First-principles data

PBEsol gives TiPd4 [I4/m] (on the lattice of CrPd4) a density of states within about 0.2 eV of the Fermi level of 0.996 states/eV per atom. HSE06 gives C3GeMoTi [P3m1, trigonal] (+0.8% biaxial strain parallel to (0001)) a volume of 12.6 Å³ per atom.